First-principles data

| Crystal | System | Method | Remark | Elastic constant C44 [GPa] | Elastic constant C55 [GPa] | Elastic constant C66 [GPa] |
|---|---|---|---|---|---|---|
| Pca2₁ ZrO2 with 12.5% Ho on cation sites, compensated by vacancies on 3.12% of O sites | fully relaxed, one Zr28Ho4O62 special quasirandom structure (SQS), single-domain, x_1 along the long axis and x_3 along P, with P referenced to fluorite | r²SCAN+rVV10 | not checked against measurements; a more distorted form of the stress-free polar phase is lower | 71 | 68 | 100 |
| polar orthorhombic Hf0.5Zr0.5O2 (space group Pca2_1) with 6.25% of the cations replaced by Mg and 12.5% by Ta | fully relaxed, one Hf13Zr13Ta4Mg2O64 special quasirandom structure (SQS), single-domain, x_1 along the long axis and x_3 along P, with P referenced to fluorite | DFT-r2SCAN | not checked against measurements | 86 | 78 | 118 |